Relaxed structures from a DFT study of interstitial He at the 90° Shockley partial in Ge (Fd-3m)

They can include metastable forms and reference structures, such as a clean host or a free molecule. Learned potentials proposed many of the starting structures, and made any amorphous part.

The defect in the dipole's cell (Ge576He, charge -2), relaxed in r2SCAN:
577
Lattice="19.6782 -19.7375 0.0104 21.9969 19.7375 -0.0297 0 0 16.0607" pbc="T T T"
Ge 20.509 -16.857 0.017
Ge 22.789 -16.018 0.014
Ge 15.736 -13.569 0.018
Ge 22.696 -13.56 0.011
Ge 18.052 -12.738 0.018
Ge 24.974 -12.693 0.009
Ge 11.009 -10.297 0.015
Ge 18.019 -10.272 0.013
Ge 24.948 -10.251 0.005
Ge 20.34 -9.452 0.011
Ge 20.369 -6.991 0.01
Ge 27.269 -6.993 -0.004
Ge 15.726 -6.158 0.005
Ge 22.693 -6.168 0.007
Ge 29.577 -6.188 0.018
Ge 8.613 -6.144 0.006
Ge 15.828 -3.688 0.005
Ge 22.796 -3.708 0.007
Ge 29.616 -3.742 0.028
Ge 3.828 -2.879 0.016
Ge 18.2 -2.88 0.005
Ge 25.125 -2.888 0
Ge 18.518 -0.428 0.008
Ge 1.131 0.414 0.032
Ge 20.85 0.416 -0.011
Ge 35.532 2.814 0.008
Ge 7.673 2.918 -0.006
Ge 21.151 2.867 -0.004
Ge 14.358 3.017 0.014
Ge 30.617 3.609 0.039
Ge 23.497 3.698 -0.005
Ge 37.832 3.702 0.002
Ge 16.661 3.762 0.001
Ge 30.652 6.1 0.012
Ge 16.723 6.198 0.004
Ge 23.613 6.159 -0.007
Ge 33.003 6.935 -0.008
Ge 19.029 7.001 -0.004
Ge 25.955 6.97 -0.004
Ge 19.05 9.448 -0.002
Ge 25.986 9.44 -0.008
Ge 12.161 9.456 -0.015
Ge 14.461 10.252 0.022
Ge 21.353 10.277 -0.01
Ge 28.317 10.261 0.005
Ge 21.318 12.733 -0.013
Ge 28.291 12.738 -0.011
Ge 16.726 13.498 -0.017
Ge 23.622 13.56 -0.016
Ge 23.523 16.021 -0.016
Ge 18.9 16.831 -0.015
Ge 3.496 -0.415 0.079
Ge 7.949 0.452 0.068
Ge 14.437 12.684 0.056
Ge 31.932 -2.984 0.156
Ge 13.924 0.64 0.272
Ge 32.537 -0.652 0.692
Ge 11.603 0.648 1.299
Ge 34.826 -0.645 1.731
Ge 11.042 3.001 1.838
Ge 12.194 -6.082 1.946
Ge 12.232 -3.579 1.87
Ge 24.321 0.405 1.948
Ge 8.717 7.068 1.937
Ge 17.052 -16.859 2.026
Ge 19.343 -16.017 2.026
Ge 19.234 -13.559 2.022
Ge 26.125 -13.525 2
Ge 14.506 -12.794 2.025
Ge 21.536 -12.733 2.018
Ge 14.502 -10.298 2.012
Ge 21.501 -10.277 2.014
Ge 28.378 -10.248 1.982
Ge 16.839 -9.462 2.024
Ge 30.692 -9.495 2.001
Ge 9.839 -9.438 2.026
Ge 23.804 -9.442 2.015
Ge 30.685 -7.076 2.008
Ge 16.872 -6.983 2.023
Ge 23.83 -6.992 2.013
Ge 9.843 -6.93 2.009
Ge 19.216 -6.17 2.021
Ge 26.139 -6.174 2.005
Ge 5.031 -3.69 2.029
Ge 19.323 -3.703 2.023
Ge 26.232 -3.724 2.006
Ge 35.23 -3.036 2.012
Ge 21.67 -2.877 2.014
Ge 28.542 -2.915 2.043
Ge 7.351 -2.828 2.041
Ge 14.673 -2.814 1.994
Ge 28.802 -0.457 1.952
Ge 21.954 -0.422 1.994
Ge 17.49 0.424 2.039
Ge 39.374 0.415 1.992
Ge 4.268 2.886 2.014
Ge 17.721 2.88 2.013
Ge 24.652 2.856 1.99
Ge 34.173 3.529 2.003
Ge 27.045 3.644 1.99
Ge 20.042 3.702 2.008
Ge 6.511 3.77 1.981
Ge 13.271 3.897 1.996
Ge 27.131 6.125 1.993
Ge 34.165 6.051 1.995
Ge 20.151 6.159 2.003
Ge 13.3 6.302 2.009
Ge 29.491 6.924 2.04
Ge 15.61 7.033 2.013
Ge 22.47 6.99 2.002
Ge 29.507 9.427 2.01
Ge 15.614 9.459 2.025
Ge 22.503 9.452 2
Ge 17.907 10.275 2.006
Ge 24.824 10.276 1.999
Ge 17.87 12.717 2.005
Ge 24.798 12.743 1.995
Ge 20.156 13.551 1.998
Ge 27.117 13.579 1.998
Ge 20.055 16.001 1.992
Ge 22.332 16.844 1.991
Ge 22.022 19.306 2.003
Ge 32.974 -6.285 2.103
Ge 15.179 -0.386 2.082
Ge 4.672 0.436 2.085
Ge 31.714 2.753 2.103
Ge 32.96 -3.863 2.164
Ge 7.085 -0.355 2.193
Ge 31.112 0.337 2.416
Ge 11.747 -0.36 3.602
Ge 35.769 0.348 3.836
Ge 11.126 -2.764 3.909
Ge 38.18 -0.444 3.941
Ge 27.666 0.375 3.934
Ge 9.888 3.855 3.861
Ge 9.873 6.278 3.92
Ge 20.516 -16.852 4.032
Ge 22.794 -16.01 4.032
Ge 15.728 -13.587 4.025
Ge 22.691 -13.56 4.025
Ge 18.047 -12.752 4.028
Ge 24.978 -12.727 4.019
Ge 11.007 -10.308 4.026
Ge 18.02 -10.285 4.024
Ge 24.939 -10.285 4.017
Ge 20.341 -9.461 4.022
Ge 27.231 -9.466 3.998
Ge 13.334 -9.432 4.013
Ge 20.373 -7 4.021
Ge 27.234 -7.04 4.01
Ge 13.349 -6.928 3.984
Ge 29.544 -6.307 4.012
Ge 22.693 -6.168 4.019
Ge 8.679 -6.059 4.028
Ge 15.709 -6.131 4.03
Ge 29.572 -3.902 4.024
Ge 36.34 -3.783 4.047
Ge 22.798 -3.711 4.015
Ge 15.786 -3.65 4.035
Ge 8.669 -3.538 4.017
Ge 3.799 -2.886 4.028
Ge 18.179 -2.866 4.034
Ge 25.12 -2.889 4.009
Ge 3.478 -0.422 4.033
Ge 25.351 -0.433 3.983
Ge 1.152 0.424 4.011
Ge 20.866 0.413 4.038
Ge 28.169 2.804 4.026
Ge 35.492 2.82 3.98
Ge 14.298 2.909 3.978
Ge 21.165 2.866 4.012
Ge 7.624 3.016 4.014
Ge 16.608 3.713 4.016
Ge 23.513 3.693 4.003
Ge 37.813 3.682 3.993
Ge 16.703 6.165 4.018
Ge 23.625 6.16 4.003
Ge 32.999 6.921 4.013
Ge 19.013 6.982 4.01
Ge 25.969 6.975 4
Ge 12.161 7.072 4.014
Ge 19.041 9.432 4.008
Ge 12.154 9.49 4.021
Ge 26.004 9.454 4
Ge 14.468 10.242 4.041
Ge 21.343 10.267 4.009
Ge 28.34 10.292 4.012
Ge 21.31 12.724 4.005
Ge 28.338 12.787 3.999
Ge 16.723 13.514 4.024
Ge 23.612 13.551 4.002
Ge 23.504 16.008 3.998
Ge 18.904 16.842 4
Ge 18.496 -0.413 4.087
Ge 14.036 0.45 4.059
Ge 30.612 3.568 4.147
Ge 30.648 6.072 4.075
Ge 14.452 12.662 4.077
Ge 31.804 -3.008 4.186
Ge 8.053 0.627 4.297
Ge 31.241 -0.657 4.725
Ge 10.363 0.639 5.336
Ge 28.918 -0.647 5.749
Ge 39.355 0.407 5.945
Ge 10.924 2.98 5.867
Ge 17.021 -16.867 6.036
Ge 19.323 -16.029 6.039
Ge 19.224 -13.568 6.038
Ge 26.123 -13.51 6.04
Ge 14.552 -12.746 6.034
Ge 21.528 -12.742 6.035
Ge 14.526 -10.268 6.017
Ge 21.492 -10.286 6.033
Ge 28.385 -10.258 6.001
Ge 23.795 -9.458 6.024
Ge 30.684 -9.46 6.037
Ge 9.837 -9.447 6.036
Ge 16.857 -9.449 6.03
Ge 16.887 -6.979 6.025
Ge 23.815 -7.01 6.027
Ge 30.68 -7.04 6.045
Ge 9.843 -6.94 6.03
Ge 19.228 -6.168 6.028
Ge 26.12 -6.205 6.018
Ge 12.19 -6.091 6.009
Ge 26.182 -3.77 6.021
Ge 5.016 -3.71 6.022
Ge 19.339 -3.707 6.027
Ge 12.217 -3.589 5.979
Ge 28.486 -3.025 6.007
Ge 21.686 -2.877 6.027
Ge 35.174 -2.927 6.029
Ge 7.317 -2.824 6.015
Ge 34.896 -0.462 5.956
Ge 21.985 -0.426 6.034
Ge 24.32 0.417 6.014
Ge 4.273 2.898 6.028
Ge 17.705 2.871 6.025
Ge 24.64 2.868 6.016
Ge 13.234 3.743 5.995
Ge 20.036 3.694 6.016
Ge 27.014 3.677 6.016
Ge 34.318 3.658 6.028
Ge 6.521 3.793 6.042
Ge 27.116 6.147 6.017
Ge 34.23 6.135 6.016
Ge 13.269 6.187 6.005
Ge 20.146 6.155 6.016
Ge 8.732 7.048 5.956
Ge 15.576 6.988 6.027
Ge 22.471 6.98 6.012
Ge 15.596 9.427 6.045
Ge 22.502 9.442 6.012
Ge 29.5 9.446 6.024
Ge 17.899 10.242 6.019
Ge 24.824 10.262 6.01
Ge 17.874 12.683 6.016
Ge 24.794 12.729 6.005
Ge 20.152 13.552 6.012
Ge 27.109 13.561 6.005
Ge 20.06 16.01 6.01
Ge 22.34 16.849 6.007
Ge 22.041 19.316 5.982
Ge 32.98 -6.269 6.09
Ge 32.956 -3.848 6.147
Ge 14.627 -2.817 6.069
Ge 6.806 -0.386 6.125
Ge 4.503 0.431 6.065
Ge 17.316 0.427 6.095
Ge 31.994 2.792 6.138
Ge 29.469 6.957 6.051
Ge 14.891 -0.348 6.198
Ge 32.619 0.382 6.444
Ge 10.224 -0.389 7.612
Ge 10.848 -2.801 7.913
Ge 27.949 0.339 7.855
Ge 36.042 0.378 7.926
Ge 9.89 3.842 7.909
Ge 20.509 -16.856 8.046
Ge 22.789 -16.018 8.044
Ge 15.735 -13.569 8.048
Ge 22.696 -13.56 8.041
Ge 18.051 -12.738 8.048
Ge 24.974 -12.692 8.039
Ge 11.008 -10.3 8.046
Ge 18.02 -10.271 8.043
Ge 24.947 -10.251 8.035
Ge 13.343 -9.455 8.028
Ge 20.342 -9.451 8.041
Ge 27.249 -9.432 8.009
Ge 13.374 -6.967 8.001
Ge 20.372 -6.988 8.041
Ge 27.268 -6.993 8.026
Ge 15.726 -6.158 8.035
Ge 22.697 -6.164 8.037
Ge 29.575 -6.191 8.048
Ge 8.613 -6.144 8.036
Ge 36.325 -3.8 8.013
Ge 8.526 -3.667 8.024
Ge 15.828 -3.688 8.036
Ge 22.804 -3.703 8.038
Ge 3.828 -2.878 8.046
Ge 18.201 -2.88 8.035
Ge 25.136 -2.879 8.028
Ge 18.52 -0.428 8.038
Ge 25.521 -0.436 7.96
Ge 38.346 -0.439 7.987
Ge 20.853 0.416 8.018
Ge 28.214 2.807 7.985
Ge 35.528 2.815 8.037
Ge 7.673 2.918 8.024
Ge 21.155 2.867 8.026
Ge 14.357 3.018 8.045
Ge 23.502 3.697 8.026
Ge 37.829 3.702 8.03
Ge 16.66 3.763 8.031
Ge 30.652 6.082 8.044
Ge 16.723 6.198 8.035
Ge 23.614 6.158 8.024
Ge 9.866 6.264 7.964
Ge 32.999 6.931 8.023
Ge 12.165 7.037 8.007
Ge 19.029 7.001 8.026
Ge 25.956 6.969 8.027
Ge 19.05 9.448 8.029
Ge 25.987 9.439 8.023
Ge 12.16 9.458 8.015
Ge 21.353 10.277 8.02
Ge 28.318 10.259 8.035
Ge 21.319 12.734 8.017
Ge 28.291 12.737 8.019
Ge 16.723 13.503 8.013
Ge 23.622 13.561 8.014
Ge 23.524 16.022 8.014
Ge 18.897 16.831 8.016
Ge 29.611 -3.746 8.058
Ge 3.497 -0.414 8.109
Ge 1.133 0.414 8.061
Ge 7.949 0.452 8.098
Ge 30.625 3.58 8.074
Ge 14.46 10.254 8.053
Ge 14.435 12.686 8.088
Ge 31.922 -2.985 8.189
Ge 13.922 0.64 8.302
Ge 32.482 -0.644 8.724
Ge 11.602 0.649 9.33
Ge 34.797 -0.634 9.756
Ge 12.232 -3.579 9.9
Ge 11.041 3.001 9.869
Ge 26.125 -13.525 10.03
Ge 21.536 -12.732 10.048
Ge 14.502 -10.298 10.042
Ge 21.502 -10.276 10.044
Ge 28.378 -10.247 10.012
Ge 30.691 -9.493 10.032
Ge 23.804 -9.441 10.045
Ge 30.684 -7.075 10.039
Ge 23.831 -6.99 10.043
Ge 9.843 -6.931 10.039
Ge 26.14 -6.172 10.036
Ge 12.194 -6.082 9.976
Ge 26.233 -3.72 10.037
Ge 35.223 -3.024 10.041
Ge 21.672 -2.876 10.042
Ge 14.672 -2.814 10.023
Ge 28.808 -0.458 9.993
Ge 21.963 -0.422 10.018
Ge 24.335 0.403 9.967
Ge 39.377 0.415 10.016
Ge 4.267 2.887 10.044
Ge 17.721 2.879 10.042
Ge 24.66 2.855 10.02
Ge 34.175 3.528 10.035
Ge 27.056 3.64 10.019
Ge 20.043 3.702 10.037
Ge 6.511 3.77 10.011
Ge 13.271 3.898 10.026
Ge 27.133 6.122 10.024
Ge 34.165 6.051 10.025
Ge 20.151 6.158 10.033
Ge 13.3 6.303 10.04
Ge 15.61 7.033 10.043
Ge 22.47 6.99 10.031
Ge 8.717 7.069 9.967
Ge 29.509 9.424 10.039
Ge 22.503 9.452 10.03
Ge 17.907 10.275 10.036
Ge 24.824 10.276 10.028
Ge 17.87 12.717 10.033
Ge 24.798 12.743 10.025
Ge 20.157 13.551 10.027
Ge 27.117 13.579 10.028
Ge 20.056 16.001 10.02
Ge 22.333 16.844 10.021
Ge 22.023 19.306 10.03
Ge 17.052 -16.859 10.053
Ge 19.344 -16.016 10.055
Ge 19.234 -13.559 10.051
Ge 14.505 -12.794 10.055
Ge 16.839 -9.462 10.054
Ge 9.839 -9.439 10.056
Ge 16.873 -6.982 10.053
Ge 32.972 -6.279 10.135
Ge 19.217 -6.169 10.05
Ge 5.032 -3.689 10.059
Ge 19.324 -3.703 10.052
Ge 28.544 -2.916 10.076
Ge 7.351 -2.828 10.071
Ge 15.178 -0.386 10.111
Ge 4.673 0.436 10.115
Ge 17.489 0.424 10.067
Ge 31.715 2.756 10.145
Ge 29.493 6.919 10.069
Ge 15.613 9.46 10.055
Ge 32.955 -3.856 10.199
Ge 7.085 -0.355 10.223
Ge 31.098 0.351 10.463
Ge 11.746 -0.36 11.632
Ge 11.126 -2.764 11.939
Ge 35.78 0.349 11.852
Ge 9.888 3.856 11.891
Ge 24.978 -12.727 12.049
Ge 24.939 -10.284 12.047
Ge 27.231 -9.465 12.029
Ge 13.334 -9.431 12.043
Ge 27.234 -7.038 12.041
Ge 13.35 -6.927 12.015
Ge 29.545 -6.307 12.044
Ge 22.691 -6.169 12.05
Ge 22.796 -3.712 12.045
Ge 8.669 -3.538 12.047
Ge 25.117 -2.889 12.04
Ge 25.342 -0.434 12.014
Ge 38.188 -0.444 11.964
Ge 1.153 0.424 12.04
Ge 27.653 0.377 11.963
Ge 35.5 2.82 12.009
Ge 14.298 2.909 12.008
Ge 21.165 2.865 12.039
Ge 7.624 3.016 12.044
Ge 16.609 3.712 12.046
Ge 23.513 3.693 12.028
Ge 37.818 3.682 12.023
Ge 16.703 6.164 12.047
Ge 23.624 6.16 12.032
Ge 9.873 6.278 11.951
Ge 33 6.923 12.043
Ge 19.013 6.981 12.039
Ge 25.968 6.976 12.028
Ge 12.161 7.072 12.044
Ge 19.041 9.432 12.038
Ge 26.004 9.455 12.028
Ge 21.343 10.267 12.039
Ge 28.34 10.292 12.039
Ge 21.311 12.724 12.035
Ge 28.338 12.787 12.028
Ge 23.612 13.551 12.031
Ge 23.505 16.008 12.027
Ge 18.906 16.842 12.028
Ge 20.516 -16.852 12.062
Ge 22.794 -16.01 12.062
Ge 15.729 -13.586 12.055
Ge 22.691 -13.559 12.055
Ge 18.048 -12.751 12.058
Ge 11.007 -10.307 12.056
Ge 18.02 -10.284 12.054
Ge 20.341 -9.462 12.053
Ge 20.372 -7 12.051
Ge 8.679 -6.059 12.058
Ge 15.709 -6.131 12.059
Ge 29.573 -3.902 12.058
Ge 36.342 -3.782 12.069
Ge 15.785 -3.65 12.065
Ge 3.799 -2.886 12.058
Ge 18.179 -2.866 12.063
Ge 3.478 -0.422 12.062
Ge 18.495 -0.414 12.113
Ge 14.036 0.45 12.089
Ge 20.865 0.412 12.061
Ge 28.171 2.805 12.062
Ge 30.649 6.074 12.106
Ge 12.153 9.491 12.052
Ge 14.468 10.243 12.071
Ge 14.452 12.663 12.106
Ge 16.724 13.514 12.051
Ge 31.8 -2.996 12.222
Ge 30.617 3.57 12.187
Ge 8.052 0.627 12.328
Ge 31.231 -0.645 12.78
Ge 10.363 0.639 13.367
Ge 28.88 -0.652 13.784
Ge 10.924 2.98 13.897
Ge 14.527 -10.266 14.048
Ge 28.385 -10.258 14.031
Ge 26.118 -6.207 14.05
Ge 12.19 -6.09 14.039
Ge 12.217 -3.588 14.009
Ge 28.48 -3.031 14.039
Ge 7.317 -2.824 14.046
Ge 34.933 -0.472 13.973
Ge 24.302 0.418 14.04
Ge 39.359 0.407 13.972
Ge 24.632 2.869 14.045
Ge 13.234 3.742 14.025
Ge 20.037 3.694 14.045
Ge 27.003 3.682 14.043
Ge 34.234 6.141 14.046
Ge 13.27 6.187 14.035
Ge 20.146 6.155 14.046
Ge 27.114 6.151 14.045
Ge 8.732 7.048 13.986
Ge 22.47 6.979 14.042
Ge 22.502 9.442 14.042
Ge 17.899 10.241 14.048
Ge 24.824 10.262 14.039
Ge 17.875 12.683 14.044
Ge 24.793 12.729 14.035
Ge 20.153 13.551 14.041
Ge 27.109 13.561 14.035
Ge 20.061 16.009 14.039
Ge 22.341 16.849 14.037
Ge 22.044 19.316 14.011
Ge 17.024 -16.867 14.067
Ge 19.325 -16.03 14.07
Ge 19.224 -13.569 14.069
Ge 26.123 -13.51 14.07
Ge 14.556 -12.743 14.065
Ge 21.528 -12.743 14.066
Ge 21.491 -10.286 14.063
Ge 23.794 -9.459 14.055
Ge 30.685 -9.46 14.068
Ge 9.837 -9.445 14.066
Ge 16.858 -9.448 14.061
Ge 16.886 -6.978 14.055
Ge 23.812 -7.012 14.057
Ge 30.681 -7.04 14.076
Ge 9.843 -6.939 14.06
Ge 32.981 -6.268 14.119
Ge 19.227 -6.169 14.059
Ge 26.176 -3.772 14.053
Ge 5.016 -3.71 14.052
Ge 19.337 -3.708 14.057
Ge 21.682 -2.878 14.056
Ge 35.184 -2.937 14.057
Ge 14.628 -2.817 14.099
Ge 21.973 -0.427 14.06
Ge 4.503 0.431 14.096
Ge 17.317 0.427 14.124
Ge 4.272 2.898 14.058
Ge 17.705 2.87 14.055
Ge 34.333 3.665 14.057
Ge 6.521 3.793 14.072
Ge 15.577 6.987 14.057
Ge 29.467 6.963 14.078
Ge 15.597 9.426 14.074
Ge 29.498 9.45 14.053
Ge 32.96 -3.847 14.174
Ge 6.805 -0.386 14.156
Ge 14.892 -0.348 14.228
Ge 32.016 2.801 14.173
Ge 32.679 0.378 14.459
Ge 10.225 -0.389 15.642
He 30.401 0.906 15.77
Ge 10.848 -2.801 15.944
Ge 27.871 0.333 15.888
Ge 9.89 3.841 15.939
Ge 27.249 -9.432 16.04
Ge 13.374 -6.966 16.032
Ge 36.331 -3.806 16.042
Ge 25.474 -0.444 15.996
Ge 38.356 -0.439 16.018
Ge 36.055 0.376 15.956
Ge 28.191 2.815 16.014
Ge 9.866 6.263 15.994
Ge 12.165 7.036 16.037
Ge 13.344 -9.454 16.058
Ge 8.526 -3.667 16.055
